First-principles data

monoclinic hafnium oxide, pair made of a Nb-on-Hf substitution and the H interstitial, charge -1, spin 1/2, about C1 symmetry, nucleus: Hf with 7 O at 2.01 to 2.27 Å, 3.9 Å from the atom with the most spin / HSE06 / net unpaired spin inside the atomic Voronoi polyhedron 0.005 electrons / d-orbital spin population in the atom's PAW sphere 0.005 electrons
baddeleyite (zirconia), Li-on-Zr substitution, charge -2, spin 1/2, about C1 symmetry, nucleus: Zr with 7 O at 2.03 to 2.25 Å, 2.17 Å from the atom with the most spin / PBEsol on HSE06 geometries (remark: this charge is never the stable one) / net unpaired spin inside the atomic Voronoi polyhedron -0.014 electrons
silicon, pair made of a N substitutional and a Se substitutional, charge 0, spin 1/2, about C3v symmetry, nucleus: Si with 4 Si at 2.36 Å, 4.45 Å from the atom with the most spin, mean of 3 alike / HSE06 (remark: the cell is far too small for this state; sensitive to the k-mesh) / net unpaired spin inside the atomic Voronoi polyhedron 0.002 electrons / s-orbital spin population in the atom's PAW sphere 0.002 electrons
4H-silicon carbide, Mo interstitial, 4H polytype, charge +2, spin 1, about Cs symmetry, nucleus: Si with 4 C at 1.86 to 1.88 Å, 3.97 Å from the atom with the most spin / PBEsol on HSE06 geometries (remark: the ground state is unsure) / net unpaired spin inside the atomic Voronoi polyhedron 0.013 electrons
zircon-type hafnium silicate, pair made of an Al-on-Si substitution and a Si antisite on the Hf site, charge 0, spin 1/2, about C1 symmetry, nucleus: Si with 6 O at 1.78 to 1.93 Å and 1 Si at 2.62 Å, part of the defect, 1.78 Å from the atom with the most spin / PBEsol on HSE06 geometries (remark: a lower, rearranged state exists) / net unpaired spin inside the atomic Voronoi polyhedron -0.005 electrons
gallium phosphide, pair made of a Zn-on-Ga substitution and the P vacancy, charge +1, spin 1/2, about C3v symmetry, nucleus: Ga with 4 P at 2.36 to 2.39 Å, 3.7 Å from the atom with the most spin, mean of 3 alike / DD-PBE0 on HSE06 geometries (remark: this charge is never the stable one) / net unpaired spin inside the atomic Voronoi polyhedron 0.008 electrons
anatase TiO2 (I41/amd), Mn on Ti's site, charge +1, spin 2, about Cs symmetry, nucleus: Ti with 6 O at 1.91 to 1.99 Å, 3.0 Å from the atom with the most spin / HSE06 (remark: a lower, rearranged state exists; a state with opposed spins is lower; the ground state is unsure) / net unpaired spin inside the atomic Voronoi polyhedron 0.006 electrons / s-orbital spin population in the atom's PAW sphere 0.001 electrons / Np↑ − Np↓ in the atom's PAW sphere 0.001 electrons / d-orbital spin population in the atom's PAW sphere 0.005 electrons
beta-Ga2O3 (C2/m), vacancy of O next to a vacancy of O, charge +1, spin 1/2, on the O site with 3 Ga at a mean 1.91 Å and the O site with 3 Ga at a mean 1.87 Å, about C1 symmetry, nucleus: Ga with 2 O at 1.90 to 1.92 Å and 1 Ga at 2.56 Å, with the most spin / r2SCAN on HSE06 geometries (remark: this charge is never the stable one) / net unpaired spin inside the atomic Voronoi polyhedron 0.288 electrons
aluminum nitride, pair made of a Ca-on-Al substitution and a Zn-on-Al substitution, charge -1, spin 1/2, about Cs symmetry, nucleus: N with 4 Al at 1.86 to 1.91 Å, 2.79 Å from the atom with the most spin, mean of 2 alike / r2SCAN on HSE06 geometries / net unpaired spin inside the atomic Voronoi polyhedron 0.041 electrons
hexagonal lanthanum oxide (No. 164), Co-on-La substitution, charge -2, spin 1, about C1 symmetry, nucleus: Co with 3 O at 1.91 to 2.29 Å and 2 La at 3.08 to 3.10 Å, part of the defect and with the most spin / PBEsol on HSE06 geometries / net unpaired spin inside the atomic Voronoi polyhedron 1.891 electrons
β-silicon nitride, pair made of a C-on-Si substitution and a Ti-on-Si substitution, charge -1, spin 1/2, about Cs symmetry, nucleus: Ti with 5 N at 1.93 to 2.42 Å, part of the defect and with the most spin / r2SCAN on HSE06 geometries / net unpaired spin inside the atomic Voronoi polyhedron 0.842 electrons
zinc-blende SiGe (F-43m), Au on Si's site, an ordered alloy, charge 0, spin 1/2, about Cs symmetry, nucleus: Si with 4 Ge at 2.39 to 2.40 Å, 4.64 Å from the atom with the most spin, mean of 2 alike / HSE06 (remark: not the lowest state that a search found; the ground state is unsure; sensitive to the k-mesh) / net unpaired spin inside the atomic Voronoi polyhedron 0.026 electrons / s-orbital spin population in the atom's PAW sphere 0.002 electrons / Np↑ − Np↓ in the atom's PAW sphere 0.009 electrons / d-orbital spin population in the atom's PAW sphere 0.001 electrons